Task: estimate the HISS result for Sn at the Hf position in baddeleyite-type HfO₂ (total magnetic moment 0 μB for q = 0 and 1 μB for q = -1) (remark: one charge is never the lowest (negative U); the host also self-traps holes; such values missed their lab check).
Answer: vertical transition energy for radiative hole capture, initial charge state -1 4.01 eV

Task: estimate the HSE06 result for an O vacancy defect next to Sn at the Si position in α-quartz SiO₂ (total magnetic moment 1 μB for q = +1 and 0 μB for q = 0) (remark: one charge is never the lowest (negative U); such energies were too low in their lab check).
Answer: vertical optical emission energy, conduction band to defect, charge +1 before capture 3.57 eV and vertical photoionization energy for hole emission from charge state +1 4.25 eV

Task: estimate the HISS result for an Al vacancy defect in α-Al₂O₃ (R3̄c, #167) (total magnetic moment 1 μB for q = -2 and 0 μB for q = -3) (remark: such values missed their lab check).
Answer: vertical optical emission energy, conduction band to defect, charge -2 before capture 5.31 eV, vertical defect-to-conduction-band transition energy, initial charge -3 8.58 eV, vertical transition energy for radiative hole capture, initial charge state -3 0.86 eV and vertical photoionization energy for hole emission from charge state -2 4.14 eV

Task: estimate the r²SCAN result for Ru on Zr's site in monoclinic ZrO2 (P21/c) (net spin 1 μB at charge -1 and 0 μB at charge -2) (remark: the host also self-traps holes; such energies were too low in their lab check).
Answer: vertical transition energy for radiative hole capture, initial charge state -2 2.42 eV and vertical photoionization energy for hole emission from charge state -1 4.08 eV